Computed values

monoclinic HfO2 in P21/c, Zr on Hf's site next to interstitial H, net spin 0 μB at charge +1 and 1 μB at charge 0 by DFT (r2SCAN) (remark: one charge is never the lowest (negative U)) -> mass-weighted structural difference ΔQ = (Σ mi ΔR_i²)^½ between charge states +1 and 0 1.81 amu^½ Å, maximum atomic displacement between charge states +1 and 0 0.17 Å